First-principles data

Task: estimate the vdW-DF2 result for tetragonal ScCr4C4 [I4/m, No. 87].
Answer: density of states within about 0.2 eV of the Fermi level 0.783 states/eV per atom

Task: estimate the r2SCAN+rVV10 result for GeHfS2Te2 [P-3m1].
Answer: volume 24.3 Å³/atom